Calculated properties

| formula | case | method | remark | net Nb growth per cycle (200 °C) [atoms/nm²] | net Si growth per cycle (200 °C) [atoms/nm²] | net Nb growth per cycle (300 °C) [atoms/nm²] | net Si growth per cycle (300 °C) [atoms/nm²] | net Nb growth per cycle (400 °C) [atoms/nm²] | net Si growth per cycle (400 °C) [atoms/nm²] |
|---|---|---|---|---|---|---|---|---|---|
| thermal ALD process for NbSi2 with NbI5 as the first precursor and Si2H6 as the second reactant on Si-terminated NbSi2(10-12) | doses: 10 Pa for 2 s then 100 Pa for 10 s, with 5 s purges | a mean-field microkinetic model on rev-vdW-DF2 (worse than guessing on published processes) | this model missed its lab check; some by-products' volatility is assumed; saturation is unsure, as dense layers rebuild the surface; etching; that may be false, as this functional puts deposition too far uphill; the amount may depend on the film's assumed reach | -5.0 | -10 | -5.0 | -10 | -5.0 | -10 |